First-principles data

Calculations on the gas-phase reaction Si(OH)(OtBu)3 → Si(OH)(OtBu)2 + OtBu with PBE0-D3(BJ) (remark: not checked against measurements) yield a bond dissociation enthalpy, ΔH_298 of 498.3 kJ/mol and a ΔS(298 K, 1 bar) for the reaction of 219 J/(mol K).
With B2GP-PLYP-D3(BJ)//ωB97X-D3(BJ), we obtain for gaseous AlHF (name: fluorohydridoaluminium) an adiabatic ionisation energy of 7.72 eV.
Calculations on Si-terminated MnP-type NiSi(001) roughened by a half-monolayer strip of its own atoms between two straight steps (cut with its top layer 0.59 Å above the next (Ni) layer, steps about 15.3 Å apart, 103 Å² surface cell) with DFT-r2SCAN (remark: not checked against measurements; the bare face reconstructs in a wider cell) yield a fraction of reflected electrons with conserved in-plane wavevector of 0.42 and a share of reflected electrons that change band of 0.20.
With HSE06 on r2SCAN geometries, we obtain for a Ga atom (bonded to 4 O; 3.52 Å from the defect) at an O vacancy (charge 0; the missing O was bonded to 2 Ga and 1 Zn; nearest metals Ga at 1.5 Å, Ga at 1.6 Å, Zn at 2.1 Å, Zn at 3.4 Å and Ga at 3.5 Å) in amorphous oxide with a metal composition of In:Ga:Zn = 1:2:1 (remark: such values missed their lab check; a learned potential made the glass) a ⁷¹Ga quadrupolar coupling constant C_Q of 21.1 MHz.
With DFT (LDA), we obtain for wurtzite GaN with Mg on 25% of the cation sites and Hf on 25% of the cation sites (stress-free, one quasi-random Ga24Mg12Hf12N48 cell) (remark: not checked against measurements) a unit-cell edge length a of 3.312 Å and a c lattice parameter of 5.141 Å.
Calculations on Ta(CH3) on N-terminated ε-TaN(10-11) with rev-vdW-DF2 (remark: this method missed its lab check) yield an E_form (ref. Ta(s), CH4(g), H2(g)) of 0.87 eV.
With ωB97M-V//ωB97X-D3(BJ), we obtain for the gas-phase dissociative ionization e⁻ + RuH(CO) → RuH + CO⁺ + 2 e⁻ (remark: not checked against measurements) an E_th (thermochemical, 0 K) of 16.18 eV.
Calculations on the gas-phase dissociation Si(iBu)F3 → Si(iBu)F2 + F with PBE0-D3(BJ)//ωB97X-D3(BJ) (remark: not checked against measurements) yield a BDE(0 K) of 6.77 eV.
With r2SCAN-D4/SMD//B3LYP-D4, we obtain for the aqueous cleavage of the Si-O bond of Si(OH)2-O in the ring Si(OH)2O(Si(OH)2O) (a cluster model of strained SiO2) by OH⁻ (1 M etchant, 3 more waters treated explicitly, associative channel) (remark: this method missed its lab check; the change with temperature is unreliable) a log₁₀(k_TST/s⁻¹) per bond (80 °C, [etchant] = 1 M) of 7.4.
With DD-RSH-CAM, we obtain for As on the B site (As_B) in hexagonal BN a shortest As–N separation, defect charge +2 of 1.70 Å, an off-center distance of the As dopant, charge state +2 of 0.82 Å, a shortest As–N separation, defect charge +1 of 1.73 Å, an off-center distance of the As dopant, charge state +1 of 0.68 Å, a shortest As–N separation, defect charge 0 of 1.80 Å and an off-center distance of the As dopant, charge state 0 of 0.71 Å.
With optB88-vdW//r2SCAN+rVV10, we obtain for the reaction MoCl5 → MoCl4* + Cl* at a full inhibitor layer of butylphosphonic acid (bound by BuPO3H2 + OH* → PC4H10O3* + H2O; 1.4 per nm²) on a-WO3 with 4.1 OH/nm² (W native oxide model) (1.46 nm² of surface per supercell) (remark: not checked against measurements; in the adsorbed product the ligand only bridges to the surface; one patch of a glass that a learned potential made) a reaction energy before product desorption, relative to the separated reactants of -0.66 eV.
With PBEsol + Boltzmann transport with a constant relaxation time, we obtain for HfSb (Cmcm) (r²SCAN geometry, a < b < c setting) (remark: the same calculation in r2SCAN missed its lab check on Hall coefficients for a constant mean free path; the mean Hall coefficient's sign depends on the scattering that is assumed) an ordinary Hall coefficient for B ∥ a and ω_cτ ≪ 1 at 295 K (R_H < 0 for electrons) of -6.11 ×10⁻¹⁰ m³/C, an ordinary low-field Hall coefficient R_H for B ∥ b at 295 K (negative for electrons) of 5.15 ×10⁻¹⁰ m³/C, a low-field ordinary R_H (295 K, H ∥ c) of -4.43 ×10⁻¹⁰ m³/C and a directionally averaged low-field Hall coefficient R_0 at T = 295 K of -1.79 ×10⁻¹⁰ m³/C.
Calculations on SiGe (F-43m) at a substitutional C doping level of 3.7×10²⁰ cm⁻³ (Ge-site dopant fraction x = 1.56%) (non-SOC calculation, ordered alloy host at its undoped r2SCAN lattice constants, periodic neutral impurity array) with TASK on r2SCAN geometries (remark: not checked against measurements) yield a L-valley offset from the conduction band edge in the undoped material of 0.541 eV and a conduction valley shift (E_L − E_c)_doped − (E_L − E_c)_undoped of 0.048 eV.
With optB88-vdW//r2SCAN+rVV10, we obtain for the reaction N-H* + PCl3 → N-PCl2* + HCl on a-Si2N2O surface with 1.7 NH2 nm⁻², 3.4 OH nm⁻² and 3.4 NH nm⁻² (1.18 nm² of surface per supercell) (remark: not checked against measurements; its edge-sharing tetrahedra may be unusually reactive; one patch of a glass that a learned potential made; the adsorbed by-product has given its proton to another atom; the slab has a lower form) a reaction energy before product desorption, relative to the separated reactants of -0.99 eV and a gaseous product desorption energy of 0.76 eV.
Calculations on decomposition of adsorbed Ti(HCl)(NH2)Cl to adsorbed Ti(NH2)Cl and adsorbed HCl on N/Ti-terminated TiN(100) with harmonic transition-state theory on r2SCAN+rVV10//rev-vdW-DF2 (remark: the same calculation in rev-vdW-DF2 missed its lab check on barriers; freeing the products takes more than this barrier; a reactant or product has no intact minimum; further bonds break past the saddle) yield a lg(k_fwd/s⁻¹) at 200 °C of 12.0, a lg(k_fwd/s⁻¹) at 300 °C of 12.1 and a lg(k_fwd/s⁻¹) at 400 °C of 12.2.
With BEEF-vdW on rescaled rev-vdW-DF2 geometries, we obtain for Si in place of one Al atom 2.9 Å below the Al-terminated NiAl(100) surface (remark: the same calculation in rev-vdW-DF2 missed its lab check on pure metals) a segregation energy ΔE_seg referenced to a like site 5.7 Å beneath the surface (negative values favour this site) of 0.12 eV.